Task: estimate the r²SCAN+rVV10//rev-vdW-DF2 result for cyclo[CH2CH2CH2CH2CH2CH] adsorbed on Ru/Si-terminated CsCl-type RuSi(110) (remark: the same calculation in rev-vdW-DF2 missed its lab check).
Answer: E_form using CH4 gas and H2 gas as references 4.54 eV

Q: What does DD-PBE0 give for oxygen vacancy (V_O) in amorphous indium gallium zinc oxide with In:Ga:Zn = 4:2:3 (mean over sites, Fermi level at the conduction band minimum, against ½O2) (remark: a learned potential made the glass; not checked against measurements)?
A: The defect formation energy, q = +2 is 3.78 eV.

Task: estimate the HISS result for interstitial-type O defect near the boundary of non-crystalline Al2O3 on non-crystalline InGaZn4O7 (2.5 Å into the amorphous InGaZn4O7 from interface 2, bonded to 3 In at charge 0, bonded to 3 In at charge -2, Fermi level at the VBM of amorphous InGaZn4O7, against O2 molecules) (remark: one site in one model; not checked against measurements).
Answer: formation energy (q = -1) 3.54 eV

Task: estimate the RPBE//rev-vdW-DF2 result for AlH3Cl(ads) on RuAl(100) with Al termination (remark: the same calculation in rev-vdW-DF2 missed its lab check).
Answer: formation energy relative to Al(s), HCl(g) and H2(g) -2.74 eV

Q: What does RPBE//rev-vdW-DF2 give for CH2OH adsorbed on the Hf/N-terminated HfN(100) surface (remark: the same calculation in rev-vdW-DF2 missed its lab check; the program warned about an electronic state)?
A: The energy of formation from CH4(g), H2O(g) and H2(g) is 1.11 eV.

Q: What does rev-vdW-DF2 give for Ir(CH3C(O)CC(CH3)O)(acac)2 adsorbed on Ir(111) precovered with 15.5 Si per nm² (1.61 nm² cell, acac: acetylacetonate) (remark: this method missed its lab check on clean surfaces; an adsorbed state may be short-lived)?
A: The formation energy relative to Ir(s), CH4(g), H2O(g) and H2(g) is 14.94 eV.

Task: estimate the r²SCAN+rVV10//rev-vdW-DF2 result for CHCHCCHC on Co(0001) (remark: the same calculation in rev-vdW-DF2 missed its lab check; its magnetic state may differ from rev-vdW-DF2's).
Answer: E_form using CH4 gas and H2 gas as references 6.65 eV

Q: What does HSE06 give for oxygen vacancy near the a-HfO2/a-InGa3Zn2O8 interface (3.4 Å into the amorphous HfO2 from interface 1, at a site bonded to 4 Hf, Fermi level at the VBM of amorphous InGa3Zn2O8, against O2 molecules) (remark: one site in one model; not converged with the cell's size; a lower structure may be missing; not checked against measurements)?
A: The formation energy (q = +2) is -3.84 eV.